DFT results

With HSE06 hybrid DFT, we obtain for a C vacancy near the SiO₂/4H-SiC interface, with SiO₂ on both polar faces (depth 5.8 Å in 4H-SiC from interface 2, C-face (0001̄) 4H-SiC/SiO₂, 4-fold Si-coordinated site) (remark: one site in one model; a metastable level; this method missed its lab check; includes rebonding) a vertical 0 → -1 trap level referenced to the VBM of 4H-SiC of 3.32 eV, an E(q = -1, geometry of q = 0) − E(q = -1, relaxed geometry) of 0.59 eV, a vertical -1 → 0 trap level referenced to the VBM of 4H-SiC of 1.97 eV, an E(q = 0, geometry of q = -1) − E(q = 0, relaxed geometry) of 0.76 eV and a mass-weighted atomic displacement on charge capture or emission, ΔQ (0/-1) of 5.0 amu^½ Å.